Calculated properties

Task: estimate the LDA (rigid bands) result for H|Si1Ge1|H with 15×10¹² holes per cm².
Answer: Vg -1.38 V and capacitance equivalent thickness 1.70 nm

Q: What does r²SCAN give for H–Ge3–H hole-doped to 1.65×10¹³ cm⁻² at a strain of +1%?
A: The Vg is -1.39 V and the capacitance equivalent thickness is 1.74 nm.